First-principles data

[r2SCAN+U+rVV10] iron(III) bromide (R-3, no. 148), at 600 kelvin: lattice contribution to the thermal conductivity parallel to a = 1.6 W m-1 K-1, lattice thermal conductivity κ_l in the b direction = 1.6 W m-1 K-1, κ_lat (c axis) = 0.34 W m-1 K-1
[r2SCAN+U] manganese uranate (Imma, no. 74), at 600 kelvin: phonon thermal conductivity (κ_ph) = 3.5 W m-1 K-1, lattice thermal conductivity κ_pure of isotopically pure material = 3.5 W m-1 K-1, κ_L at 100 nm grain size = 3.1 W m-1 K-1, thermal diffusivity due to phonons = 1.2 mm²/s, ρc_v = 3.00 MJ/(m³ K), anharmonic phonon linewidth as a percentage of phonon frequency (weighted by heat capacity) = 6.3
[DFT-r2SCAN] LiGaSe2O6 (I-42d, no. 122), at 300 kelvin: phonon thermal conductivity (κ_ph) = 3.3 W m-1 K-1, lattice thermal conductivity κ_pure of isotopically pure material = 3.3 W m-1 K-1, κ_L at 100 nm grain size = 2.4 W m-1 K-1, thermal diffusivity due to phonons = 1.5 mm²/s, ρc_v = 2.22 MJ/(m³ K), anharmonic phonon linewidth as a percentage of phonon frequency (weighted by heat capacity) = 2.2
[r2SCAN+rVV10] Au2K3RbAs2 (Pm, no. 6), at 300 kelvin: lattice contribution to the thermal conductivity parallel to a = 0.98 W m-1 K-1, lattice thermal conductivity κ_l in the b direction = 0.82 W m-1 K-1, κ_lat (c axis) = 1.0 W m-1 K-1
[r2SCAN+rVV10] LuTlTe2 (R-3m, no. 166), at 300 kelvin: phonon thermal conductivity (κ_ph) = 1.3 W m-1 K-1, lattice thermal conductivity κ_pure of isotopically pure material = 1.3 W m-1 K-1, κ_L at 100 nm grain size = 1.0 W m-1 K-1, thermal diffusivity due to phonons = 1.1 mm²/s, ρc_v = 1.24 MJ/(m³ K), anharmonic phonon linewidth as a percentage of phonon frequency (weighted by heat capacity) = 2.9
[DFT-r2SCAN] AlGaN2 (P3m1, no. 156), at 300 kelvin: lattice contribution to the thermal conductivity parallel to a = 210 W m-1 K-1, lattice thermal conductivity κ_l in the b direction = 210 W m-1 K-1, κ_lat (c axis) = 130 W m-1 K-1
[DFT-r2SCAN] Sm3BO3S3 (P-1, no. 2), at 300 kelvin: lattice contribution to the thermal conductivity parallel to a = 3.7 W m-1 K-1, lattice thermal conductivity κ_l in the b direction = 2.8 W m-1 K-1, κ_lat (c axis) = 3.2 W m-1 K-1
[r2SCAN+U] iron oxyfluoride (Pnma, no. 62), at 600 kelvin: lattice contribution to the thermal conductivity parallel to a = 2.7 W m-1 K-1, lattice thermal conductivity κ_l in the b direction = 5.5 W m-1 K-1, κ_lat (c axis) = 3.2 W m-1 K-1